Computed values

## NbCoPb (space group F-43m), (110) surface, 10.6 Å film
r²SCAN+rVV10 results
work function: 4.39 eV

## PtSeTe, sheet
r²SCAN results
remark: doubtful
ionization energy: 5.88 eV

## SnZnSb2 (1 1 0) (space group I-42d, tetragonal), film thickness 4.4 Å
r²SCAN+rVV10 results
electron affinity: 4.34 eV

## Ga2SeS (space group R3m, rhombohedral), two-dimensional crystal, 4L
LDA results
remark: doubtful
ionization energy: 5.87 eV